Computed values

## Ca2LiSi2 [P4/mbm]
r2SCAN results
volumetric mass density: 2.01 g/cm3
energy relative to competing phases: 88 meV per atom
cohesive energy (E_coh): 3.45 eV atom⁻¹
DOS at the Fermi level: 0.29 per eV per atom

## K2Al2O7H6 [Aea2]
r2SCAN, Reuss's bound at 300 K results
Reuss bulk modulus KR at room temperature (r2SCAN): 28.3 GPa

## Mn2Ta [P63/mmc]
r2SCAN results
magnetic moment: 0.0 μB/atom

## kotoite-type magnesium orthoborate
derived from diffusion Monte Carlo on cohesion (with LDA's fixed nodes) and from the RPA on formation and cohesion (on r2SCAN's orbitals) results
RPA underbinding in the cohesive energy: 0.29 eV atom⁻¹

## In4Pd15Zr [P4/mmm]
r2SCAN results
magnetic moment: 0.0 μB/atom

## FeSc2 [P-1]
r2SCAN results
computed band gap: 0.0 eV

## Y2CTe [P63/mmc]
HSE06 results
computed band gap: 0.0 eV

## Ba2CoSi2O7 [C2/c]
PBEsol+DMFT at 600 K results
relative spectral weight of the magnetic ions at the poorer edge of that gap: 74 %